## zircon (ZrSiO4), Pb-for-Zr substitution (PbZr)
HSE06 results
remark: this charge state isn't settled
r_min(Pb–O), charge state q = +2: 2.08 angstrom
off-centre displacement of the Pb atom at charge +2: 0.27 angstrom